Calculated properties

hybrid DFT (HSE06) predicts that the (001) surface of Ti2BN [Cmcm] (4.5 Å film) has a N(E) within ~0.2 eV of E_F of 0.308 states/eV per atom. r2SCAN+SOC predicts that NaZr2AsTe2 [R-3m] has a N(E) within ~0.2 eV of E_F of 0.294 states/eV per atom. MS1 predicts that the Hf2MoPd (110) surface [P4/mmm] (t_film = 9.3 Å) has a N(E) within ~0.2 eV of E_F of 0.984 states/eV per atom. DFT-PBEsol gives the (100) surface of PdNiGeSi [Pmn21] (6.7 Å film) a N(E) within ~0.2 eV of E_F of 0.411 states/eV per atom.